First-principles data

crystal, space group, system, method, remark, result
Pt3Cu5, Cmmm, -, DFT (PBEsol), doubtful, density of states within about 0.2 eV of the Fermi level 0.581 states/eV per atom
Ti2Ag, I4/mmm, "+1.5% uniaxial strain along [100], other dimensions held", hybrid DFT (HSE06), -, density of states within about 0.2 eV of the Fermi level 0.371 states/eV per atom; mean Fermi velocity 5.281 10⁵ m/s